Calculated properties

Task: estimate the HSE12s result for ordered Zr₀.₅Ti₀.₅PdCuAl (P4̄m2).
Answer: mean density of states in a window of roughly ±0.2 eV centred on EF 0.313 states/eV per atom